Computed values

When the reaction O-AlMe(OH)* + H2O → O-Al(OH)2* + CH4 (co-reactant's ligand exchange; following O-H* + AlMe3 → O-AlMe2* + CH4 and then O-AlMe2* + H2O → O-AlMe(OH)* + CH4; the grafted Al is bonded to one O and one OH of the surface) on OH-terminated α-cristobalite SiO2(101) with 4.9 OH nm⁻² as single silanols (1.63 nm² cell) is calculated with r2SCAN+rVV10, the E_HOMO (slab, vs. vacuum, before reaction) is -7.00 eV, the position of the initial slab's lowest empty electronic state relative to E_vac is -1.47 eV and the transition-state shift in the cell's outward dipole with respect to the surface before the reaction step is 0.02 e Å.